Within rev-vdW-DF2, CC(C)O adsorbed on Ru(10-15) is found to have a shortest bond from adsorbate C to surface Ru of 1.98 Å, a shortest bond from adsorbate O to surface Ru of 1.99 Å, a C-C bond length within the adsorbate of 1.49 Å and a C-O bond length within the adsorbate of 1.33 Å.